| Formula | Symmetry | Case | Functional | Remark | Result |
|---|---|---|---|---|---|
| YRuAl11 | P-1 | neutral N interstitial, 26-atom cell, from the pure elements | DFT-LDA | doubtful: it includes the strain energy of another functional's geometry | E_form -2.93 eV |
| Ta2WRu | Fm-3m | neutral Ru-on-W antisite, 32-atom cell | r²SCAN | - | mean outward displacement of first-shell atoms from the defect site 0.009 angstrom; maximum change in position of a host atom 0.027 angstrom |
| InAl2Sb3 | No. 6 | neutral vacant indium site (Va_{In}) (site 2 of 2), 24-atom simulation cell, with respect to the elemental phases | GGA-PBEsol | doubtful | E_form 2.26 eV |
| Zr2TiCu | No. 123 | - | GGA-PBEsol | without LO-TO splitting | highest-frequency Γ mode without LO–TO splitting 239 cm-1 |
| Ru3Pt2 | No. 139 | neutral vacant platinum site (Va_{Pt}), 25-atom supercell, Pt-rich conditions | r²SCAN | - | E_form 2.23 eV |
| Y4O | No. 221 | nitrogen dopant on an oxygen site (N_{O}), site fraction 1/8 | HISS | - | mean density of states in a window of roughly ±0.4 eV centred on EF 1.106 states/eV per atom |
| Zr3Zn3N | No. 227 | aluminum dopant on a zinc site (Al_{Zn}) (12-fold site), site fraction 1/12 | r2SCAN+rVV10 | - | substitution energy E_sub -0.42 eV |
| NbVO5 | P21/m | (010) surface, 9.2 Å film | CHGNet 0.3.0 (machine-learned potential) | - | surface energy per unit area 0.43 J m⁻² |
| WRh2 | I41/amd | (001) surface, 5.7 Å film | HSE | doubtful: it includes the strain energy of another functional's geometry | surface energy per unit area 3.69 J m⁻² |
| (110)-oriented LaCuO3 surface | No. 57 | t_film = 7.6 Å | vdW-DF-C09 | - | calculated band gap Eg 0.45 eV |
| Mg5ZnO6 | No. 115 | phosphorus dopant on an oxygen site (P_{O}) (site 1 of 3), site fraction 1/12 | mBJ | - | total magnetization of the cell 1 Bohr magnetons; maximum site-projected spin moment 0.371 Bohr magnetons |
| Au3Cu2 | No. 139 | - | WC | doubtful: it includes the strain energy of another functional's geometry | E_f -0.04 eV atom⁻¹ |
| MnGaGe | I4/mmm | (001) surface, 17.2 Å film | HSE | doubtful | work function φ 4.97 eV |
| PrCu2Sn2 | P4/nmm | - | HSE | - | mean density of states in a window of roughly ±0.2 eV centred on EF 0.259 states/eV per atom; spin polarization around the Fermi energy 0.84 %; maximum site-projected spin moment 2.033 Bohr magnetons |
| WRu2Si | P4/mmm | (110) surface, 6.0 Å film | HSEsol+SOC | doubtful: it includes the strain energy of another functional's geometry | surface energy per unit area 3.11 J m⁻² |
| TiHf5NbC7 | Cm | neutral Hf vacancy (site 5 of 5), 42-atom cell | r²SCAN | - | mean density of states in a window of roughly ±0.4 eV centred on EF 0.323 states/eV per atom |
| GeBiTe3 | P21/m | sheet, 1 layer | rVV10 | - | E_f 0.00 eV atom⁻¹ |
| (110)-oriented MgSc2Co surface | No. 123 | t_film = 6.6 Å | HISS | - | spin polarization around the Fermi energy -4.37 %; maximum site-projected spin moment 1.673 Bohr magnetons |
| Ta2NbMoS8 | Pmm2 | neutral S vacancy (next to 2 Nb and 1 Ta), 24-atom cell | DFT-LDA | - | mean density of states in a window of roughly ±0.4 eV centred on EF 0.421 states/eV per atom |
| Na3VTe4 | R3m | - | HSE | - | a-axis length 11.21 angstrom; length of lattice vector c 6.828 angstrom; mass per unit volume 4.229 g/cm^3; mean nearest-neighbour (NN) spacing 2.773 angstrom; V–neighbour distance averaged over the 4 closest atoms 2.496 angstrom |
| TaTiNbMo5 | No. 42 | - | r²SCAN | - | mass per unit volume 10.31 g/cm^3; mean nearest-neighbour (NN) spacing 2.741 angstrom; Nb–neighbour distance averaged over the 8 closest atoms 2.766 angstrom; Ti–neighbour distance averaged over the 8 closest atoms 2.766 angstrom |
| Ti2Pt2S3Se5 | Pm | - | r2SCAN+D3(BJ) | - | a-axis length 6.188 angstrom; unit cell dimension b 3.573 angstrom; length of lattice vector c 11.31 angstrom |
| Sc5AsTe5 | No. 12 | neutral vacant tellurium site (Va_{Te}) (site 3 of 3), 33-atom simulation cell | r²SCAN | - | mean density of states in a window of roughly ±0.4 eV centred on EF 0.466 states/eV per atom |
| (10-10)-oriented InSbTe2 surface | No. 166 | t_film = 3.8 Å | HISS | - | work function φ 4.97 eV |
| (010)-oriented YCuO3 surface | No. 57 | t_film = 12.1 Å | r²SCAN | - | electron affinity (EA) 4.84 eV |
| YCu2Ga2 | I4/mmm | neutral Y vacancy, 25-atom cell, from the pure elements | TM | doubtful: it includes the strain energy of another functional's geometry | E_form 4.92 eV |
| PdNb2S6 | No. 12 | nitrogen dopant on a sulfur site (N_{S}) (site 1 of 3), site fraction 1/18 | rVV10 | - | mean density of states in a window of roughly ±0.4 eV centred on EF 0.245 states/eV per atom |
| Cu2In | Cmcm | (001) surface, 8.5 Å film | r²SCAN | - | work function φ 4.46 eV |
| Sr2Ag | No. 12 | barium dopant on a strontium site (Ba_{Sr}) (3-fold site), site fraction 1/24 | vdW-DF | - | mean density of states in a window of roughly ±0.4 eV centred on EF 0.726 states/eV per atom |
| Ca3GeN | Pm-3m | neutral N vacancy, 35-atom cell | vdW-DF3-opt2 | - | mean density of states in a window of roughly ±0.4 eV centred on EF 0.638 states/eV per atom |
| CaFe4Al8 | No. 139 | neutral vacant iron site (Va_{Fe}), 26-atom simulation cell, with respect to the elemental phases | GGA-PBEsol | doubtful: it relaxed to a cell whose proportions differ from the given one's by over 8% | E_form 1.88 eV |
| V3GaN | No. 63 | neutral vacant vanadium site (Va_{V}) (site 1 of 2), 30-atom simulation cell, with respect to the elemental phases | r2SCAN+D3(BJ) | - | E_form 2.38 eV |